{"compound": "adsorbate-free monoclinic HfO2(001) surface", "system": "ordered monolayer of the carboxylic acid C13H23F3O2 (R-COOH → RCOO* + H*, R = 12,12,12-trifluorododecyl, H* on a surface anion), surface density 3.79 molecules per nm², 1 in each cell", "method": "rev-vdW-DF2", "remark": "not checked against measurements; the surface may rebuild to a lower form; includes a rearrangement of the surface", "reaction energy per molecule relative to the uncoated surface and gas-phase molecules (negative = favorable) [eV]": -3.39, "ΔE_rxn per unit area (vs uncoated surface + gas, negative if exothermic) [eV/nm²]": -12.8}
{"compound": "unpassivated (110) face of rutile-structured TiO2", "system": "ordered monolayer of the carboxylic acid C12H25NO2 (R-COOH → RCOO* + H*, R = 11-aminoundecyl, H* on a surface anion), surface density 2.61 molecules per nm², 1 in each cell", "method": "BEEF-vdW on rev-vdW-DF2 geometries", "remark": "not checked against measurements; sensitive to the slab's thickness", "reaction energy per molecule relative to the uncoated surface and gas-phase molecules (negative = favorable) [eV]": -1.98}
{"compound": "pristine (100) face of TiN", "system": "ordered monolayer of the carboxylic acid C12H22O2 (R-COOH → RCOO* + ½ H2, R = undec-10-enyl), surface density 3.2 molecules per nm², 2 in each cell", "method": "BEEF-vdW on rev-vdW-DF2 geometries", "remark": "not checked against measurements", "reaction energy per molecule relative to the uncoated surface and gas-phase molecules (negative = favorable) [eV]": -2.71, "work function Φ of the uncoated substrate [eV]": 3.14}
{"compound": "adsorbate-free wurtzite-structure ZnO(10-10)", "system": "ordered monolayer of the carboxylic acid C7HF5O2 (R-COOH → RCOO* + H*, R = pentafluorophenyl, H* on a surface anion), surface density 2.98 molecules per nm², 1 in each cell", "method": "rev-vdW-DF2", "remark": "not checked against measurements", "reaction energy per molecule relative to the uncoated surface and gas-phase molecules (negative = favorable) [eV]": -2.73, "ΔE_rxn per unit area (vs uncoated surface + gas, negative if exothermic) [eV/nm²]": -8.1}
{"compound": "pristine (10-10) face of AlN", "system": "ordered monolayer of the thiol C11H22S (R-SH → RS* + H*, R = undec-10-enyl, H* on a surface anion), surface density 4.32 molecules per nm², 2 in each cell", "method": "BEEF-vdW on rev-vdW-DF2 geometries", "remark": "not checked against measurements", "reaction energy per molecule relative to the uncoated surface and gas-phase molecules (negative = favorable) [eV]": -3.38}
{"compound": "bare (111)-oriented gold surface", "system": "ordered monolayer of the phosphonic acid C2H7O3P (R-PO(OH)2 → RPO3H* + ½ H2, R = ethyl), surface density 4.58 molecules per nm², 1 in each cell", "method": "optB88-vdW on rev-vdW-DF2 geometries", "remark": "not checked against measurements; without the herringbone reconstruction", "reaction energy per molecule relative to the uncoated surface and gas-phase molecules (negative = favorable) [eV]": -0.72}
{"compound": "bare (100)-oriented copper surface", "system": "ordered monolayer of the thiol C6H5F9S (R-SH → RS* + ½ H2, R = 1H,1H,2H,2H-perfluorohexyl), surface density 2.25 molecules per nm², 1 in each cell", "method": "rev-vdW-DF2", "remark": "not checked against measurements; without the metal adatoms that real thiolates bind", "reaction energy per molecule relative to the uncoated surface and gas-phase molecules (negative = favorable) [eV]": -1.90, "ΔE_rxn per unit area (vs uncoated surface + gas, negative if exothermic) [eV/nm²]": -4.3}
{"compound": "bare (111)-oriented nickel surface", "system": "ordered monolayer of the sulfonic acid C12H26O3S (R-SO3H → RSO3* + ½ H2, R = dodecyl), surface density 3.21 molecules per nm², 1 in each cell", "method": "BEEF-vdW on rev-vdW-DF2 geometries", "remark": "not checked against measurements", "reaction energy per molecule relative to the uncoated surface and gas-phase molecules (negative = favorable) [eV]": -1.41, "work function Φ of the uncoated substrate [eV]": 5.28}
{"compound": "bare (10-10)-oriented ruthenium surface", "system": "ordered monolayer of the carboxylic acid C5H10O2 (R-COOH → RCOO* + ½ H2, R = butyl), surface density 3.49 molecules per nm², 2 in each cell", "method": "rev-vdW-DF2", "remark": "not checked against measurements", "reaction energy per molecule relative to the uncoated surface and gas-phase molecules (negative = favorable) [eV]": -2.04, "ΔE_rxn per unit area (vs uncoated surface + gas, negative if exothermic) [eV/nm²]": -7.1, "work function Φ of the uncoated substrate [eV]": 5.08}
{"compound": "bare Ta(110)", "system": "ordered monolayer of the thiol C6HF5S (R-SH → RS* + ½ H2, R = pentafluorophenyl), 4.35 molecules per nm², 2 per cell", "method": "r2SCAN+rVV10 on rev-vdW-DF2 geometries", "remark": "not checked against measurements", "reaction energy per molecule relative to the uncoated surface and gas-phase molecules (negative = favorable) [eV]": -3.35, "work function Φ of the uncoated substrate [eV]": 5.00}
{"compound": "α-Al2O3 (surface orientation (1-102), no adsorbates)", "system": "ordered monolayer of the phosphonic acid C10H6F17O3P (R-PO(OH)2 → RPO3H* + H*, R = 1H,1H,2H,2H-perfluorodecyl, H* on a surface anion), surface density 3.08 molecules per nm², 3 in each cell", "method": "rev-vdW-DF2", "remark": "not checked against measurements; protons moved, so the layer isn't quite the equation's product", "reaction energy per molecule relative to the uncoated surface and gas-phase molecules (negative = favorable) [eV]": -4.62, "ΔE_rxn per unit area (vs uncoated surface + gas, negative if exothermic) [eV/nm²]": -14.2}
{"compound": "bare Pt(111)", "system": "ordered monolayer of the alkyne C6H10 (R-C≡CH → RCC* + ½ H2, R = butyl), 4.28 molecules per nm², 2 per cell", "method": "optB88-vdW on rev-vdW-DF2 geometries", "remark": "not checked against measurements; includes a rearrangement of the surface", "reaction energy per molecule relative to the uncoated surface and gas-phase molecules (negative = favorable) [eV]": -1.50}
{"compound": "bare (001) face of tetragonal W2N adopting the β-Mo2N structure", "system": "ordered monolayer of the thiol C10H5F17S (R-SH → RS* + ½ H2, R = 1H,1H,2H,2H-perfluorodecyl), surface density 2.73 molecules per nm², 1 in each cell", "method": "optB88-vdW on rev-vdW-DF2 geometries", "remark": "not checked against measurements; the uncoated surface has a lower, rebuilt form", "reaction energy per molecule relative to the uncoated surface and gas-phase molecules (negative = favorable) [eV]": -3.30}
{"compound": "pristine (110) face of RuAl", "system": "ordered monolayer of the thiol C6H5F9S (R-SH → RS* + ½ H2, R = 1H,1H,2H,2H-perfluorohexyl), surface density 2.66 molecules per nm², 1 in each cell", "method": "r2SCAN+rVV10 on rev-vdW-DF2 geometries", "remark": "not checked against measurements; r2SCAN+rVV10's magnetism here may be an artefact", "reaction energy per molecule relative to the uncoated surface and gas-phase molecules (negative = favorable) [eV]": -2.80, "work function Φ of the uncoated substrate [eV]": 4.81}
{"compound": "bare (111)-oriented rhodium surface", "system": "ordered monolayer of the sulfonic acid C8H18O3S (R-SO3H → RSO3* + ½ H2, R = octyl), surface density 4.02 molecules per nm², 1 in each cell", "method": "r2SCAN+rVV10 on rev-vdW-DF2 geometries", "remark": "not checked against measurements", "reaction energy per molecule relative to the uncoated surface and gas-phase molecules (negative = favorable) [eV]": -2.05, "work function Φ of the uncoated substrate [eV]": 5.25}
{"compound": "adsorbate-free monoclinic ZrO2(-111) surface", "system": "ordered monolayer of the phosphonic acid C6H6F9O3P (R-PO(OH)2 → RPO3H* + H*, R = 1H,1H,2H,2H-perfluorohexyl, H* on a surface anion), surface density 3.38 molecules per nm², 3 in each cell", "method": "rev-vdW-DF2", "remark": "not checked against measurements", "reaction energy per molecule relative to the uncoated surface and gas-phase molecules (negative = favorable) [eV]": -3.39, "ΔE_rxn per unit area (vs uncoated surface + gas, negative if exothermic) [eV/nm²]": -11.5}
{"compound": "bare (0001)-oriented cobalt surface", "system": "ordered monolayer of the thiol C12H26S (R-SH → RS* + ½ H2, R = dodecyl), surface density 4.76 molecules per nm², 1 in each cell", "method": "BEEF-vdW on rev-vdW-DF2 geometries", "remark": "not checked against measurements", "reaction energy per molecule relative to the uncoated surface and gas-phase molecules (negative = favorable) [eV]": -1.89, "work function Φ of the uncoated substrate [eV]": 5.13}
{"compound": "bare Mo(110)", "system": "ordered monolayer of the carboxylic acid C7H5F9O2 (R-COOH → RCOO* + ½ H2, R = 1H,1H,2H,2H-perfluorohexyl), 2.38 molecules per nm², 1 per cell", "method": "optB88-vdW on rev-vdW-DF2 geometries", "remark": "not checked against measurements; a carboxylate has bent over, and binds through its carbon too", "reaction energy per molecule relative to the uncoated surface and gas-phase molecules (negative = favorable) [eV]": -3.05}
{"compound": "bare Ga2O3(010) in its β phase", "system": "ordered monolayer of the phosphonic acid C18H39O3P (R-PO(OH)2 → RPO3H* + H*, R = octadecyl, H* on a surface anion), surface density 1.46 molecules per nm², 1 in each cell", "method": "optB88-vdW on rev-vdW-DF2 geometries", "remark": "not checked against measurements; the uncoated surface has a lower, rebuilt form; protons moved, so the layer isn't quite the equation's product", "reaction energy per molecule relative to the uncoated surface and gas-phase molecules (negative = favorable) [eV]": -6.24}